DFT results

* Ta in Im-3m, randomly distributed Ag_Ta substitutional defects, defect-to-lattice-site ratio 3.0:100, frozen ions, orientationally averaged: r2SCAN + Kubo-Greenwood on PBEsol geometries residual electrical resistivity 13.1 micro-ohm cm, ρ_res/c (c = defect concentration) 4.4 μΩ cm per % of sites
* NiSi (nickel silicide) in Pnma, randomly distributed S_Si substitutional defects, 6.2 defects per 100 lattice sites, i.e. 12% of the Si sublattice, static lattice, directionally averaged: PBEsol + Kubo-Greenwood residual electrical resistivity 71.6 micro-ohm cm, ρ_res/c (c = defect concentration) 11 μΩ cm per % of sites